- WTaTi (P3m1, no. 156), point defect Mo$_{\mathrm{Ta}}$, substituted fraction x = 1/9: DFT-HSE06 energy of substitution -0.20 eV
- BaO$_{6}$Cl$_{2}$ (Fdd2, no. 43), point defect S$_{\mathrm{O}}$ (site 2 of 3), substituted fraction x = 1/24: SevenNet-0 (machine-learned potential) energy of substitution 1.94 eV
- Ga$_{4}$MnTi (P4/mmm, no. 123), Ti-site vanadium, substituted fraction x = 1/4: vdW-DF-C09 (remark: doubtful: it includes the strain energy of another functional's geometry) energy of substitution 0.86 eV
- ScY$_{4}$As$_{5}$ (I4/m, no. 87), point defect Ca$_{\mathrm{Sc}}$, substituted fraction x = 1/4: DFT-HSE06 energy of substitution 0.94 eV
- In$_{3}$CuAu$_{12}$ (P4/mmm, no. 123), point defect Pb$_{\mathrm{In}}$ (site 1 of 2), substituted fraction x = 1/6: DFT-r2SCAN energy of substitution 0.92 eV
- Sn$_{2}$TiZrS$_{8}$ (P2/m, no. 10), point defect Cl$_{\mathrm{S}}$ (next to 2 Sn and 1 Ti), substituted fraction x = 1/16: r²SCAN+D3(BJ) energy of substitution -1.01 eV
- Al$_{13}$Ba$_{7}$ (P$\bar{3}$m1, no. 164), point defect La$_{\mathrm{Ba}}$ (site 2 of 4), substituted fraction x = 1/14: SevenNet-l3i5 (machine-learned potential) energy of substitution -0.68 eV
- In$_{3}$Ag$_{8}$Au (P3m1, no. 156), point defect Cd$_{\mathrm{Ag}}$ (site 7 of 8), substituted fraction x = 1/32: DFT-r2SCAN (remark: doubtful) energy of substitution -0.10 eV
- CoIrW$_{2}$ (P4/mmm, no. 123), point defect Ni$_{\mathrm{Co}}$, substituted fraction x = 1/8: BEEF-vdW (remark: doubtful: it includes the strain energy of another functional's geometry) energy of substitution -0.06 eV
- MoTiS$_{2}$Se$_{2}$ (P3m1, no. 156), point defect Br$_{\mathrm{S}}$ (next to 3 Ti), substituted fraction x = 1/8: DFT (LDA) energy of substitution -0.35 eV
- luzonite Cu$_{3}$AsS$_{4}$, point defect Se$_{\mathrm{As}}$, substituted fraction x = 1/4: vdW-DF-cx (remark: doubtful: it includes the strain energy of another functional's geometry) energy of substitution 1.19 eV
- V3As2 (P4/m), Ga substituting for As (8-fold site), 1 in 16: DFT-PBEsol energy of substitution 0.97 eV
- AgGdSi (P$\bar{6}$2m, no. 189), point defect Y$_{\mathrm{Gd}}$, substituted fraction x = 1/9: DFT-r2SCAN energy of substitution -0.22 eV
- ZnPtSrBa (R3m, no. 160), point defect Mg$_{\mathrm{Sr}}$, substituted fraction x = 1/7: DFT-HSE06 energy of substitution 0.70 eV
- D022 Pd$_{3}$Ta (I4/mmm, no. 139), point defect Mn$_{\mathrm{Pd}}$ (site 1 of 2), substituted fraction x = 1/27: DFT-HSE06 (remark: doubtful) energy of substitution 0.94 eV
- orthorhombic cadmium orthostannate, point defect Ge$_{\mathrm{Sn}}$, substituted fraction x = 1/4: DFT-HSE06 energy of substitution 0.21 eV
- GeBi$_{2}$Te$_{4}$ (R$\bar{3}$m, no. 166), point defect Mg$_{\mathrm{Bi}}$, substituted fraction x = 1/8: rev-vdW-DF2 (remark: doubtful: it includes the strain energy of another functional's geometry) energy of substitution -0.73 eV
- BiTl$_{2}$ScS$_{4}$ (P2/m, no. 10), point defect Cl$_{\mathrm{S}}$ (6-fold site), substituted fraction x = 1/16: MACE-MPA-0 (machine-learned potential) energy of substitution -0.86 eV
- Co$_{7}$Hf$_{4}$Ge$_{6}$ (Im$\bar{3}$m, no. 229), point defect Nb$_{\mathrm{Hf}}$, substituted fraction x = 1/8: PET-OMat-S (machine-learned potential) energy of substitution 1.09 eV
- AgMgCa$_{4}$ (P4/mmm, no. 123), point defect Li$_{\mathrm{Ag}}$, substituted fraction x = 1/4: rev-vdW-DF2 (remark: doubtful: it includes the strain energy of another functional's geometry) energy of substitution 0.70 eV
- cubic tantalum monocarbide, point defect Cr$_{\mathrm{Ta}}$, substituted fraction x = 1/16: DFT-HSE06 (remark: doubtful: it includes the strain energy of another functional's geometry) energy of substitution 1.82 eV
- L21 AlCo$_{2}$Ti, point defect Mn$_{\mathrm{Ti}}$, substituted fraction x = 1/8: DFT-PBEsol energy of substitution 1.16 eV
- HfAsP (P4/nmm, no. 129), point defect Zr$_{\mathrm{Hf}}$, substituted fraction x = 1/8: r²SCAN+SOC (remark: doubtful: it includes the strain energy of another functional's geometry) energy of substitution -0.32 eV
- Co$_{6}$VGe (P4/mmm, no. 123), point defect In$_{\mathrm{Ge}}$, substituted fraction x = 1/4: DFT-PBEsol energy of substitution 1.56 eV